Calculated properties

DD-PBE0 run on N_O defect in amorphous InGaZnO4 with a low mass density of 5.53 g cm⁻³, O site, defect-free cell: d(O–Ga) = 1.86 Å, d(O–Zn) = 1.94 Å, d(O–In) = 2.32, 2.40 Å (remark: a learned potential made the glass; not checked against measurements, and a related check on crystals missed; a single hole may be bound too weakly; one site in one model) finished: donor ionization energy (+/0) = 1.57 eV, charge-state transition level (0/-) under the CBM = 1.52 eV, charge-state transition level (+/0) referenced to the VBM = 2.15 eV, acceptor ionization energy (0/-) = 2.19 eV
HSE06 (relaxed in HSE06) run on oxygen vacancy (V_O) in amorphous indium gallium zinc oxide with In:Ga:Zn = 1:1:2, avg. over sites (remark: a learned potential made the glass; not checked against measurements; the RPA puts such levels lower in energy; some of its traps are shallow in r2SCAN, and may ionise in a larger cell) finished: charge-state transition level (2+/0) under the CBM = 0.08 eV, Ec − E(+2/0), both charge states taken after any downhill hop = 0.00 eV, ε(+2/0) below the CBM, with both charge states at the same site = 0.16 eV
HSE06 (relaxed in HSE06) run on N_O in amorphous In-Ga-Zn-O (In:Ga:Zn = 3:1:1), 3-fold O site, pre-defect bonds to In of 2.03/2.06/2.09 Å (remark: a learned potential made the glass; not checked against measurements, and a related check on crystals missed; one site in one model) finished: donor ionization energy (+/0) = 0.15 eV, charge-state transition level (0/-) under the CBM = 0.29 eV, charge-state transition level (+/-) referenced to the VBM = 1.97 eV, charge-state transition level (+/0) referenced to the VBM = 2.05 eV, acceptor ionization energy (0/-) = 1.90 eV
HSE06 (relaxed in HSE06) run on O interstitial in 1:1:4 (In:Ga:Zn) amorphous In-Ga-Zn oxide, avg. over sites (remark: a learned potential made the glass; not checked against measurements, and a related check on crystals missed) finished: charge-state transition level (0/-) under the CBM = 0.69 eV, charge-state transition level (0/2-) referenced to the VBM = 1.36 eV, acceptor ionization energy (0/-) = 1.73 eV, charge-state transition level (-/2-) under the CBM = 1.41 eV, charge-state transition level (-/2-) referenced to the VBM = 1.01 eV
hybrid DFT (HSE06) run on an interstitial O2 molecule in amorphous In-Ga-Zn oxide (In:Ga:Zn = 1:3:2), at a site beside a void where it rests at charge 0 as a triplet O2 molecule, with O bonded to no metal, and O bonded to no metal (remark: a learned potential made the glass; not checked against measurements, and a related check on crystals missed; one site in one model) finished: charge-state transition level (0/2-) under the CBM = 0.35 eV, charge-state transition level (0/-) under the CBM = 0.25 eV, charge-state transition level (-/2-) under the CBM = 0.44 eV
DFT (r2SCAN) run on O interstitial in 10:1:1 (In:Ga:Zn) amorphous In-Ga-Zn oxide, at a site where it rests at charge 0 as a peroxide ion, with O bonded to In at 2.24 Å, Ga at 2.26 Å, In at 2.27 Å, and O bonded to In at 2.14 Å, In at 2.29 Å (remark: a learned potential made the glass; not checked against measurements, and a related check on crystals missed; a single hole may be bound too weakly; one site in one model) finished: charge-state transition level (0/-) under the CBM = 0.08 eV, charge-state transition level (-/2-) under the CBM = 0.52 eV, acceptor ionization energy (0/-) = 0.96 eV, charge-state transition level (-/2-) referenced to the VBM = 0.52 eV
DD-PBE0 run on O interstitial in an amorphous In-Ga mixed oxide (In:Ga = 3:1 by moles of metal), site with a peroxide configuration at q = 0, O–Ga = 2.07 Å and O–In = 2.25, 2.61 Å on one O, O–In = 2.05, 2.19 Å on the other (remark: a learned potential made the glass; not checked against measurements, and a related check on crystals missed; one site in one model) finished: charge-state transition level (0/2-) under the CBM = 0.83 eV, charge-state transition level (0/2-) referenced to the VBM = 2.18 eV
HSE06 (relaxed in HSE06) run on H interstitial in an amorphous Ga-Zn mixed oxide (Ga:Zn = 1:5 by moles of metal), number of atoms: 150, sample index: 5 (remark: a learned potential made the glass; not checked against measurements; the RPA puts such levels lower in energy) finished: position of the (+1/-1) defect level below the bottom of the conduction band (energetically most favourable site for each charge, hydride centres only at -1) = -0.65 eV, energy of the conduction band minimum relative to the (+1/-1) transition level, between each charge state's most favourable site = -0.39 eV
hybrid DFT (HSE06) run on Cl_O in amorphous In-Ga-Zn-O (In:Ga:Zn = 2:3:1), O site originally coordinated by two Ga at 1.94 and 2.06 Å and two In at 2.23 and 2.37 Å (remark: a learned potential made the glass; not checked against measurements; one site in one model; includes a lasting rearrangement of the glass) finished: charge-state transition level (+/-) under the CBM = -0.08 eV
DD-PBE0 run on interstitial O in amorphous Ga-Zn oxide (Ga:Zn = 5:1), at a site where it rests at charge 0 as a peroxide ion, with O bonded to Ga at 1.87 Å, and O bonded to Ga at 1.87 Å, Ga at 2.11 Å (remark: a learned potential made the glass; not checked against measurements, and a related check on crystals missed; one site in one model; includes a lasting rearrangement of the glass) finished: charge-state transition level (0/2-) under the CBM = 2.41 eV, charge-state transition level (0/2-) referenced to the VBM = 2.54 eV
DD-PBE0 run on an O vacancy in amorphous Ga2O3, 180-atom sample no. 6 (remark: a learned potential made the glass; not checked against measurements; corrected for the glass's own relaxation) finished: energy of the conduction band minimum relative to the (+2/0) transition level, between each charge state's most favourable site = 0.66 eV
HISS run on N_O in amorphous Ga-Zn oxide (Ga:Zn = 2:1), O site originally coordinated by two Ga at 1.85 and 2.03 Å and two Zn at 2.12 and 2.15 Å (remark: a learned potential made the glass; not checked against measurements, and a related check on crystals missed; a single hole may be bound too weakly; one site in one model) finished: charge-state transition level (0/-) under the CBM = 1.74 eV, acceptor ionization energy (0/-) = 2.06 eV
HISS run on N_O in amorphous In-Ga oxide (In:Ga = 1:5), on a fourfold-coordinated O site with Ga (1.91, 2.06, 2.07 Å) and In (2.33 Å) neighbors in the pristine host (remark: a learned potential made the glass; not checked against measurements, and a related check on crystals missed; one site in one model) finished: charge-state transition level (+/-) under the CBM = 2.06 eV, charge-state transition level (+/-) referenced to the VBM = 2.12 eV
HISS run on F_O in amorphous Ga-Zn oxide (Ga:Zn = 1:2), O site originally coordinated by two Ga at 1.86 and 1.87 Å and one Zn at 2.00 Å (remark: a learned potential made the glass; not checked against measurements; one site in one model; includes a lasting rearrangement of the glass) finished: charge-state transition level (+/-) under the CBM = -0.10 eV
hybrid DFT (HSE06) run on one H atom captured in an O vacancy in a-InGaZnO_x (In:Ga:Zn = 1:4:1), mean over 3 sites with 1 In + 1 Ga + 1 Zn around the site (remark: a learned potential made the glass; not checked against measurements; the RPA puts such levels lower in energy; some of its traps are shallow in r2SCAN, and may ionise in a larger cell) finished: charge-state transition level (+/-) under the CBM = -0.34 eV, Ec − E(+1/-1), both charge states taken after any downhill hop = -0.45 eV
hybrid DFT (HSE06) run on N on O's site in amorphous In-Ga-Zn oxide (In:Ga:Zn = 2:1:2), at an O site originally bonded to Zn at 1.97 Å, In at 2.04 Å, In at 2.09 Å (remark: a learned potential made the glass; not checked against measurements, and a related check on crystals missed; the RPA puts such levels lower in energy; one site in one model) finished: charge-state transition level (+/-) under the CBM = 0.44 eV